Simulation summary

Crystal & Case & Functional & Remark & Result \\
\hline
Mo segregant at the Ti-terminated Cu(111)/TiN(111) coincidence interface & one solute atom per 0.66 nm², matched at 4:3 surface cells, rotated by 30°, TiN strained by -2.4% and -2.4% & PBEsol & the same calculation in r2SCAN missed its lab check; an idealized interface, with no sites tried inside the TiN; the conductor would break within itself first & Rice-Wang change in work of separation per solute atom, solute on the Cu fracture surface (negative if embrittling) 0.92 eV \\
chlorine at the (20$\bar{2}$1)[1$\bar{2}$10] symmetric tilt grain boundary in hcp ruthenium & one solute atom per 0.72 nm² & RPBE & only its sign in r2SCAN was checked against measurements & Rice-Wang change in work of separation per solute atom, solute left in its as-cleaved position (negative if embrittling) -3.99 eV \\
Zr at the Mo(110)/bcc Ta(110) coincidence interface & one solute atom per 0.63 nm², matched at 9:8 surface cells, rotated by 19.5°, Ta strained by 1.1% and 1.1% & RPBE & the same calculation in r2SCAN missed its lab check; an idealized interface, with no sites tried inside the Ta; an atom of the conductor has entered the other material & Rice-Wang change in work of separation per solute atom, solute on the Mo fracture surface (negative if embrittling) -1.02 eV \\
Mg substituting for Si at the (114)[1-10] symmetric tilt grain boundary in C11b WSi2 & one solute atom per 0.82 nm² & RPBE & not checked against measurements & change in ideal work of separation per segregant atom, Rice-Wang thermodynamic model, segregant at its most favourable site on either fracture surface (negative if embrittling) -0.82 eV \\
Sb in the Σ5 (001) twist grain boundary of BCC Mo & one solute atom per 0.99 nm² & PBEsol & only its sign in r2SCAN was checked against measurements & Rice-Wang change in work of separation per solute atom, solute left in its as-cleaved position (negative if embrittling) -2.22 eV \\
Mg at the Ir(111)/TaN(0001) coincidence interface with Ta-terminated WC-type TaN & one solute atom per 1.02 nm², matched at 16:13 surface cells, rotated by 13.9°, TaN strained by 2.7% and 2.7% & RPBE & the same calculation in r2SCAN missed its lab check; an idealized interface, with no sites tried inside the TaN; the conductor would break within itself first & Rice-Wang change in work of separation per solute atom, solute on the TaN fracture surface (negative if embrittling) 0.15 eV \\
P substituting for Al at the coincidence interface of RuAl(110) with Ti(0001) & one solute atom per 1.26 nm², matched at 10:18 surface cells, rotated by 5.3°, Ti strained by -2.2% and -4.2% & PBEsol & the same calculation in r2SCAN missed its lab check; an idealized interface, with no sites tried inside the Ti; the conductor would break within itself first & Rice-Wang change in work of separation per solute atom, solute on the Ti fracture surface (negative if embrittling) 1.80 eV \\
Sn at the coincidence interface of Rh(111) with N-terminated TiN(111) & one solute atom per 1.00 nm², matched at 16:13 surface cells, rotated by 13.9°, TiN strained by -0.4% and -0.4% & RPBE & the same calculation in r2SCAN missed its lab check; an idealized interface, with no sites tried inside the TiN & Rice-Wang change in work of separation per solute atom, solute on the TiN fracture surface (negative if embrittling) -0.71 eV \\
Al at the coincidence interface of Cu(111) with two sheets of 2H-MoS2 & one solute atom per 1.04 nm², matched at 19:12 surface cells, rotated by 6.6°, MoS2 strained by -0.2% and -0.2% & RPBE+D4 & the same calculation in r2SCAN missed its lab check; an idealized interface, with no sites tried inside the MoS2 & Rice-Wang change in work of separation per solute atom, solute on the Cu fracture surface (negative if embrittling) -0.25 eV \\
C at the Σ5 symmetric tilt grain boundary on the (210) plane with [001] tilt axis in fcc Ag & one solute atom per 0.75 nm² & r2SCAN & only its sign was checked against measurements & change in ideal work of separation per segregant atom, Rice-Wang thermodynamic model, segregant at its most favourable site on either fracture surface (negative if embrittling) 0.00 eV; change in work of separation per unit area (solute at its most stable site on either fracture surface) 0.00 J m⁻² \\
P in place of Ni at the Pnma NiSi(010)–2L graphene coincidence interface & one solute atom per 1.13 nm², matched at 4:21 surface cells, rotated by 12.6°, graphene strained by 2.4% and 1% & rev-vdW-DF2 & the same calculation in r2SCAN missed its lab check; an idealized interface, with no sites tried inside the graphene & Rice-Wang change in work of separation per solute atom, solute on the NiSi fracture surface (negative if embrittling) -0.70 eV \\
Cl in place of Co at the CoSi(001) (B20)/Ti(0001) coincidence interface & one solute atom per 1.15 nm², matched at 6:15 surface cells, rotated by 0°, Ti strained by 3.4% and -0.5% & PBEsol & the same calculation in r2SCAN missed its lab check; an idealized interface, with no sites tried inside the Ti; the partner has distorted; a lower, rearranged form isn't counted; the interface was relaxed in a higher electronic state; the conductor would break within itself first & Rice-Wang change in work of separation per solute atom, solute on the Ti fracture surface (negative if embrittling) -3.13 eV \\
W-site Al substitution at the coincidence interface joining tetragonal WSi$_2$(110) to Si-terminated 3C-SiC(111) & one solute atom per 0.71 nm², matched at 4:9 surface cells, rotated by 0.2°, SiC strained by -1.7% and -2.5% & PBEsol & the same calculation in r2SCAN missed its lab check; an idealized interface, with no sites tried inside the SiC; includes a transfer of charge that parted faces wouldn't have & Rice-Wang change in work of separation per solute atom, solute on the SiC fracture surface (negative if embrittling) -1.82 eV \\
W substituting for Cu at the (211) twin boundary in θ-CuAl$_2$ & one solute atom per 0.74 nm² & r2SCAN & not checked against measurements; may depend strongly on the coverage & change in ideal work of separation per segregant atom, Rice-Wang thermodynamic model, segregant at its most favourable site on either fracture surface (negative if embrittling) 0.04 eV; change in work of separation per unit area (solute at its most stable site on either fracture surface) 0.01 J m⁻²; segregation energy at the free surface for the solute in its preferred site on either fracture surface, zero at a substitutional site in bulk CuAl$_2$ (negative = segregates) -0.69 eV \\
Mn substituting for Cu at the coincidence interface of Al-terminated θ-CuAl2(001) with Ti(0001) & one solute atom per 1.08 nm², matched at 3:15 surface cells, rotated by 15°, Ti strained by 0.1% and -3.6% & r2SCAN & this method missed its lab check; an idealized interface, with no sites tried inside the Ti; the partner has distorted; the host has moments that may be an artifact; the interface was relaxed in a higher electronic state; the conductor would break within itself first; the fracture surfaces are metastable & Rice-Wang change in work of separation per solute atom, solute on the CuAl$_2$ fracture surface (negative if embrittling) 0.15 eV; areal change in work of separation caused by the solute (negative if embrittling), solute on the CuAl$_2$ fracture surface 0.02 J m⁻² \\
interfacial Ta in the Ru(0001)/two-layer graphene coincidence supercell & one solute atom per 0.82 nm², matched at 13:16 surface cells, rotated by 13.9°, graphene strained by -1% and -1% & RPBE+D4 & the same calculation in r2SCAN missed its lab check; an idealized interface, with no sites tried inside the graphene; its dispersion energy is unsure; its electronic state is unsure & Rice-Wang change in work of separation per solute atom, solute on the Ru fracture surface (negative if embrittling) -0.28 eV \\
Zn replacing Cu at the coincidence-site interface joining the Al-terminated (001) face of θ-CuAl$_2$ to the (001) face of TiN & one solute atom per 0.72 nm², matched at 1:4 surface cells, rotated by 0°, TiN strained by 0.3% and 0.3% & PBEsol & the same calculation in r2SCAN missed its lab check; an idealized interface, with no sites tried inside the TiN & Rice-Wang change in work of separation per solute atom, solute on the CuAl$_2$ fracture surface (negative if embrittling) -0.19 eV \\
Ta segregant at the Σ11 (332)[1$\bar{1}$0] STGB in fcc Cu & one solute atom per 1.20 nm² & RPBE & only its sign in r2SCAN was checked against measurements & Rice-Wang change in work of separation per solute atom, solute left in its as-cleaved position (negative if embrittling) 0.81 eV \\
substitutional Zn on the Rh site at the Σ3 (112)[1$\bar{1}$0] symmetric tilt grain boundary of CsCl-type RhAl & one solute atom per 0.87 nm² & PBEsol & not checked against measurements & change in ideal work of separation per segregant atom, Rice-Wang thermodynamic model, segregant at its most favourable site on either fracture surface (negative if embrittling) -1.31 eV \\
Ag at the Ru(0001)/N-terminated WC-type TaN(0001) coincidence interface & one solute atom per 1.01 nm², matched at 16:13 surface cells, rotated by 13.9°, TaN strained by 2.2% and 2.2% & r2SCAN & this method missed its lab check; an idealized interface, with no sites tried inside the TaN; the fracture surfaces are metastable & Rice-Wang change in work of separation per solute atom, solute on the TaN fracture surface (negative if embrittling) -0.33 eV; areal change in work of separation caused by the solute (negative if embrittling), solute on the TaN fracture surface -0.05 J m⁻² \\
As atom replacing Si at the coincident-lattice interface between tetragonal MoSi$_2$(110) and the N-terminated (000$\bar{1}$) face of wurtzite AlN & one solute atom per 0.71 nm², matched at 4:9 surface cells, rotated by 0.1°, AlN strained by -2.8% and -3.1% & r2SCAN & this method missed its lab check; an idealized interface, with no sites tried inside the AlN; the conductor would break within itself first; the fracture surfaces are metastable & Rice-Wang change in work of separation per solute atom, solute on the MoSi$_2$ fracture surface (negative if embrittling) -1.24 eV; areal change in work of separation caused by the solute (negative if embrittling), solute on the MoSi$_2$ fracture surface -0.28 J m⁻² \\
Cl substituting for Si at the coincidence interface of tetragonal MoSi$_2$(110) with bcc Ta(110) & one solute atom per 1.06 nm², matched at 3:7 surface cells, rotated by 24.7°, Ta strained by 1.4% and -3.1% & RPBE & the same calculation in r2SCAN missed its lab check; an idealized interface, with no sites tried inside the Ta; the conductor would break within itself first & Rice-Wang change in work of separation per solute atom, solute on the Ta fracture surface (negative if embrittling) -4.47 eV \\
interstitial N at the coincidence interface of C54 TiSi2(001) with two sheets of graphene & one solute atom per 0.59 nm², matched at 1:4 surface cells, rotated by 0.1°, graphene strained by -2.8% and -3.4%, with a the shortest axis and c the longest & r2SCAN+rVV10 & the same calculation in r2SCAN missed its lab check; an idealized interface, with no sites tried inside the graphene; may depend strongly on the coverage; may not be fully relaxed; the fracture surfaces are metastable & Rice-Wang change in work of separation per solute atom, solute on the TiSi$_2$ fracture surface (negative if embrittling) -0.71 eV; areal change in work of separation caused by the solute (negative if embrittling), solute on the TiSi$_2$ fracture surface -0.19 J m⁻² \\
Cr at the coincidence heterointerface of Cu(111) on Si-terminated 3C-SiC(111) & one solute atom per 0.72 nm², matched at 13:9 surface cells, rotated by 13.9°, SiC strained by -1.4% and -1.4% & PBEsol & the same calculation in r2SCAN missed its lab check; an idealized interface, with no sites tried inside the SiC; the conductor would break within itself first & Rice-Wang change in work of separation per solute atom, solute on the Cu fracture surface (negative if embrittling) 0.68 eV \\